{"compound": "gaseous CrI", "system": "name: chromium monoiodide", "method": "binary-encounter-Bethe (BEB) theory on Hartree-Fock orbitals with an ωB97M-V threshold", "remark": "not checked against measurements; its ionization threshold is unsure", "200 eV total electron ionisation (EI) cross-section [Å²]": 7.21, "500 eV total electron ionisation (EI) cross-section [Å²]": 4.20, "1000 eV total electron ionisation (EI) cross-section [Å²]": 2.55}
{"compound": "gaseous SnCl(OH)3", "system": "name: chlorotrihydroxotin", "method": "binary-encounter-Bethe (BEB) theory on G0W0 levels//ωB97X-D3(BJ)", "remark": "not checked against measurements", "200 eV total electron ionisation (EI) cross-section [Å²]": 10.0, "500 eV total electron ionisation (EI) cross-section [Å²]": 6.04, "1000 eV total electron ionisation (EI) cross-section [Å²]": 3.70}